Calculated properties

We ran PBEsol on a S substitutional on Se (S_Se) in a sheet of Mg₂SeI₂ (sublattice concentration 1/7) and found that its calculated widest band gap in the vicinity of the Fermi level is 2.568 eV and its calculated electronic gap between occupied and empty levels is 2.568 eV.
We ran LDA on a Sb substitutional on Te (Sb_Te) (site 3 of 4) in Cd₆SSeTe₄ (#156) (sublattice concentration 1/12) (remark: doubtful: the moment doesn't fit the electron count, so bands are partly filled on this k-mesh) and found that its M_tot per cell is 0.555 μB and its maximum site-projected spin moment is 0.079 μB.
When Ca3Mg7Zn2 (R-3m) is calculated with r2SCAN+SOC, the D(E) averaged from about 0.4 eV below to about 0.4 eV above E_F is 0.549 states/eV per atom.
We ran PBEsol on Mg2HgSe2Te (Cmc21) and found that its compression modulus is 44 GPa.
When Ti₃MoC₃N (#160) is calculated with PBEsol, the D(E) averaged from about 0.4 eV below to about 0.4 eV above E_F is 0.358 states/eV per atom.
When a Be substitutional on Si (Be_Si) (site 2 of 2) in SiO₂ (#72) (sublattice concentration 1/12) is calculated with PBEsol, the calculated widest band gap in the vicinity of the Fermi level is 5.164 eV and the calculated electronic gap between occupied and empty levels is 0.183 eV. Experimentally, undoped SiO2 (phase not stated) has a band gap of 9.0 eV (indirect).
We ran r2SCAN on the (001) facet of titanium tantalum germanide TiTaGe (#139) (14.1 Å slab) and found that its ⟨d_NN⟩ is 2.665 Å, its film thickness (nucleus to nucleus) is 11.53 Å and its minimum distance between any two atoms is 2.623 Å.
When the neutral Sb vacancy (V_Sb) in AgSbSe₃ (#12) (30-atom cell, μ_i = μ_i(pure element)) is calculated with r2SCAN+D3(BJ) (remark: doubtful: it includes the strain energy of another functional's geometry), the defect formation energy is 1.94 eV.
We ran PBEsol on a (100)-oriented intermetallic Ni₃In surface (#139) (7.5 Å slab) and found that its workfunction is 4.69 eV.
When CsK₂At₃ (#164) is calculated with r2SCAN, the harmonic mean of the directional hole effective masses is 1.008 m_0.
We ran PBEsol on the (112̄0) facet of hafnium zirconium nitride HfZr₂N (#166) (8.0 Å slab) and found that its workfunction is 3.17 eV.
When Bi substituting for Te (next to 3 Ti) in TiPtTe4 (P-3m1) (1 in 16) is calculated with rVV10, the substitution energy is 1.02 eV.
We ran HSE06 on a neutral In-on-Mg antisite (site 4 of 4) in Sr2Mg5In3 (P-4m2) (30-atom cell) and found that its D(E) averaged from about 0.4 eV below to about 0.4 eV above E_F is 0.378 states/eV per atom.
When a neutral Ti-on-Co antisite defect (Ti_Co) (site 4 of 4) in intermetallic TiTa₂NbCo₈ (#25) (periodic cell with 24 atoms) is calculated with r2SCAN+rVV10 (remark: doubtful), the D(E) averaged from about 0.4 eV below to about 0.4 eV above E_F is 1.097 states/eV per atom, the degree of spin polarisation around E_F is -3.54 %, the M_tot per cell is 20.12 μB and the maximum site-projected spin moment is 1.578 μB.
We ran LDA on Pb7S3Se4 (C2/m) (remark: doubtful: the gap is so narrow that the bands may be inverted) and found that its effective mass of electrons is 0.11 m_0.
When Ba2CoNiGa4 (P-1) is calculated with r2SCAN, the calculated band gap is 0.00 eV.